With HSE06, we obtain for GaCdCuS3 [Cm, no. 8] (remark: with a line 80% as strong at 313 cm⁻¹) a Raman shift of the strongest line from 150 to 450 cm⁻¹ calculated with HSE06 of 254 cm-1. With HSE06, we obtain for GaBe2CuS4 [I-4, no. 82] (window: 150 450) a Raman shift of the strongest line from 150 to 450 cm⁻¹ calculated with HSE06 of 362 cm-1, a HSE06 Raman efficiency of the most intense line between 150 and 450 cm⁻¹ of 341.3 10⁻⁹ per cm and steradian, a HSE06-calculated total Raman efficiency S_tot in the 150–450 cm⁻¹ window without LO lines of 984.4 10⁻⁹ per cm and steradian, a Raman area ratio A_peak/A_total (strongest peak within 150–450 cm⁻¹ over full spectrum, HSE06) of 33 % and a highest Γ-point phonon frequency without LO–TO splitting (HSE06) of 568 cm-1. Calculations on GaHg2AgS4 [Pmn21, no. 31] (window: 150 450) with HSE06 yield a Raman shift of the strongest line from 150 to 450 cm⁻¹ calculated with HSE06 of 241 cm-1, a HSE06 Raman efficiency of the most intense line between 150 and 450 cm⁻¹ of 710.2 10⁻⁹ per cm and steradian, a HSE06-calculated total Raman efficiency S_tot in the 150–450 cm⁻¹ window without LO lines of 1921.7 10⁻⁹ per cm and steradian, a Raman area ratio A_peak/A_total (strongest peak within 150–450 cm⁻¹ over full spectrum, HSE06) of 22 % and a highest Γ-point phonon frequency without LO–TO splitting (HSE06) of 344 cm-1.